At the PBEsol level, AgPtCu10 [I4/mmm] shows a ΔE<sub>f</sub> of 0.01 eV atom⁻¹.

According to r²SCAN, a neutral Nb vacancy (Vac<sub>Nb</sub>) in InV<sub>4</sub>Nb [F-43m] (24-atom cell, from the pure elements) has a ΔE<sub>f</sub> of 3.31 eV.

At the PBEsol+DMFT level, a vanadium-for-Zn substitution in ilmenite-type TiZnO<sub>3</sub> (12.5% V) shows a largest paramagnetic-state d-shell local moment at long times of 2.903 μ_B and a largest instantaneous d-shell moment m<sub>inst</sub> of 3.005 μ_B.

At the PBEsol level, a Pt-for-Rh substitution (Pt<sub>Rh</sub>) in GaRh<sub>2</sub>Hf [I4/mmm] (1 in 16) shows a DOS within ~0.4 eV of E<sub>F</sub> of 0.300 states/eV per atom.